First-principles data

Q: What does r2SCAN give for a Ga atom (bonded to 4 O; 3.46 Å from the defect) at an O vacancy holding two H (charge 0; as two H on metals; the missing O was bonded to 1 In and 3 Zn; nearest metals Zn at 1.9 Å, In at 2.0 Å, Zn at 2.1 Å, Zn at 2.9 Å and Zn at 3.1 Å) in low-density a-InGaZnO4 (ρ = 4.75 g/cm³) (remark: such values missed their lab check; a learned potential made the glass; the sign means little, as η is near 1)?
A: The quadrupole coupling C_Q of ⁷¹Ga is 32.3 MHz and the field-gradient asymmetry η is 0.92.